Calculated properties

scandium indium nitride Sc6In2N [Fm-3m, #225], neutral indium interstitial (In_i), 36 atoms/cell by r2SCAN meta-GGA => density of states within about 0.4 eV of the Fermi level 0.867 states/eV per atom
Fe6CoSi [P4/mmm], neutral Co vacancy, 32-atom cell by DFT (PBEsol) => density of states within about 0.4 eV of the Fermi level 0.910 states/eV per atom, spin polarisation near the Fermi level -11.39 %, net spin moment of the cell 55.51 μB, largest spin moment on one atom 2.347 μB
Ba-Ga-Sn compound Ba2Ga7Sn [P-4m2, #115], neutral gallium interstitial (Ga_i), 30 atoms/cell by r²SCAN+SOC => density of states within about 0.4 eV of the Fermi level 0.268 states/eV per atom
TiAu8 [I4/mmm] by r²SCAN+SOC => density of states within about 0.4 eV of the Fermi level 0.641 states/eV per atom
CuCaSrGe2Si [Fmmm, #69], titanium replacing calcium (Ti_Ca), sublattice concentration 1/4 by r2SCAN meta-GGA => density of states within about 0.4 eV of the Fermi level 0.239 states/eV per atom, spin polarisation near the Fermi level 9.83 %
lanthanum rhodium boride La2Rh5B4 [Fmmm, #69] by r²SCAN+rVV10 => density of states within about 0.4 eV of the Fermi level 0.320 states/eV per atom
SrMoNiP2 [I-4m2] by TM => density of states within about 0.4 eV of the Fermi level 0.516 states/eV per atom
PdLaGeP [P4/nmm, #129], neutral phosphorus monovacancy (V_P), 32 atoms/cell by BLYP => density of states within about 0.4 eV of the Fermi level 0.520 states/eV per atom
yttrium scandium sulfide Y4ScS5 [I4/mmm, #139] by HISS => density of states within about 0.4 eV of the Fermi level 0.406 states/eV per atom
Mn2LaBSi2 [P4/mmm, #123], gallium replacing silicon (Ga_Si), sublattice concentration 1/8 by r2SCAN meta-GGA (remark: doubtful) => density of states within about 0.4 eV of the Fermi level 0.377 states/eV per atom, spin polarisation near the Fermi level 1.15 %, net spin moment of the cell 7.617 μB
Ca-Mg-Cu compound CaMg2Cu2 [I4/mmm, #139] by optB86b-vdW => density of states within about 0.4 eV of the Fermi level 0.473 states/eV per atom
L12 Pd3Fe, nickel replacing iron (Ni_Fe), Ni doping level: 25% by MS-PBEl => density of states within about 0.4 eV of the Fermi level 0.854 states/eV per atom, spin polarisation near the Fermi level -42.53 %, net spin moment of the cell 15.29 μB, largest spin moment on one atom 3.424 μB